## MgCu3Al9 (space group C2/m)
r2SCAN meta-GGA results
number of electrons in occupied 3d states per Cu atom: 9.7
centroid of the occupied Cu 3d PDOS (EF = 0): -4.37 eV
number of electrons in occupied 3p states per Al atom: 2.3
centroid of the occupied Al 3p PDOS (EF = 0): -4.50 eV

## La2YSe4 (space group Cmcm)
r²SCAN+rVV10 results
color coordinate L*: 52
CIE 1976 a* coordinate: 1
b* value: -6
chroma (C*ab): 6

## AgTeS (space group P1)
r²SCAN+rVV10 results
me* at 12° from b: 0.13 m0
electron effective mass along a direction 12° from [1−11]: 0.46 m0
electron eff. mass (16° off the (100) normal): 0.73 m0

## BaPtSi4 (space group C2/m)
r2SCAN meta-GGA results
calculated electronic band gap: 0.00 eV

## CrMn2GeN (space group I4/mcm)
r2SCAN meta-GGA results
V/N: 12.7 Å^3/atom

## Cs3PbIn3Br8 (space group R-3m)
r²SCAN+rVV10 shifted to the HSE06 gap results
no(589 nm): 1.99
refractive index along the c axis at 589 nm: 1.97

## SnGeO3 (space group P21/c)
r²SCAN with spin–orbit coupling results
r2SCAN band gap with spin-orbit coupling: 2.25 eV

## SrAl (space group Cmcm)
r2SCAN meta-GGA results
formation enthalpy: -0.21 eV/atom

## Ca2Y3Mg2 (space group Cmmm)
r2SCAN meta-GGA results
bulk modulus under hydrostatic loading: 27.4 GPa

## Ca2ZnBiAs (space group P21/m)
r²SCAN shifted to the HSE06 gap with spin–orbit coupling results
index of refraction for b-polarized light (589 nm): 3.74
RI (λ = 589 nm, ⊥ ab plane): 3.63
a-axis refractive index at 589 nm: 4.43

## K3YSc2Se6 (space group C2/m)
r²SCAN+rVV10 results
E(VB) − E(VB−1): 0.00 eV

## Ca2Pt6SnB (space group R-3m)
r2SCAN meta-GGA results
V/N: 18.6 Å^3/atom

## La3Cu6Ga5 (space group Immm)
r2SCAN meta-GGA results
free-carrier plasma frequency: 3.30 eV
√⟨v_F²⟩: 3.45 ×10⁵ m/s
λ × ρ0: 18.9 ×10⁻¹⁶ Ω m²
minimum plasma frequency: 2.92 eV
max. plasma freq.: 3.68 eV
product of bulk resistivity and mean free path (ρ0λ) along the optimal axis: 15.2 ×10⁻¹⁶ Ω m²

## LiGa(SO4)2 (space group C2/m)
r2SCAN meta-GGA results
number of electrons in occupied 2p states per O atom: 4.9
band center ε_2p − E_VBM of occupied O states: -3.15 eV

## Li2AuSn (space group F-43m)
r2SCAN meta-GGA results
free-carrier plasma frequency: 6.90 eV
√⟨v_F²⟩: 11.3 ×10⁵ m/s
λ × ρ0: 11.9 ×10⁻¹⁶ Ω m²

## La3IrPd (space group C2/m)
r2SCAN meta-GGA results
La-5d N(EF) per eV per La atom: 0.87
La-4f N(EF) per eV per La atom: 0.086
Ir-5d N(EF) per eV per Ir atom: 0.12
Pd-4d N(EF) per eV per Pd atom: 0.096